First-principles data

crystal; symmetry; system; method; remark; result
clean a-HfO2 slab; -; "surface O atom (bonded to H and 2 Hf; donating an H bond to O; 0.2 Å above the adsorbate-free surface's top heavy atom) beside reacted H2O (split into OH (on Hf) and H (on O)), adsorbed at a surface density of 0.84 × 10¹⁴ per cm²"; r2SCAN ΔSCF on r2SCAN+rVV10 geometries; "its lab check passed, but had no case like this; one small patch, and a learned potential made the glass; other products may be lower"; "O 1s binding energy (referenced to the vacuum level of the adsorbate-free surface, calibrated to one measured line) 537.00 eV; O 1s binding energy shift relative to the substrate peak 1.39 eV; initial-state O 1s chemical shift referenced to the substrate signal 0.52 eV; O 1s core-level shift from the substrate line (final-state part only) 0.87 eV"
α-cristobalite SiO2(101) with 4.9 single silanols per nm²; -; "reaction Ga-O-H* + AlMe3 → Ga-O-AlMe2* + CH4 (next cycle's ligand exchange; following O-H* + GaMe3 → O-GaMe2* + CH4 and then O-GaMe2* + H2O → O-GaMe(OH)* + CH4 and then O-GaMe(OH)* + H2O → O-Ga(OH)2* + CH4; the grafted Ga is bonded to one O and one OH of the surface), 1.63 nm² cell"; r2SCAN+rVV10; the starting surface has a lower form; product bond length r(Al–O) for the newly formed bond 1.71 Å
a-InGaZnO (In:Ga:Zn = 10:1:1); -; "In atom (neighbours O at 2.08, 2.10, 2.16 and 2.17 Å; H at 1.89 Å; nearest metal Ga at 3.22 Å; 1.89 Å from the defect) at two interstitial H from a split H2 (charge 0; as one H on metal and a hydroxyl; the metals nearest to either H are In at 1.9 Å, In at 2.0 Å, In at 2.5 Å, In at 2.6 Å and In at 2.7 Å)"; LAK ΔSCF on r2SCAN geometries; "not checked against measurements; a learned potential made the glass"; ΔEB(In 3d) with respect to the pristine-film In average 0.12 eV
BiSbTe3; P2/m; zinc-on-bismuth substitution, ordered alloy, under the most favorable growth conditions for the defect, Δμ_Zn = -1.07 eV and Δμ_Bi = -0.67 eV relative to the elemental phases; r2SCAN+rVV10 with HSE06 band edges + a hydrogenic model with r2SCAN's band mass; "an unsure finite-size correction; not checked against measurements"; defect formation energy at the valence band maximum (q = 0) 0.68 eV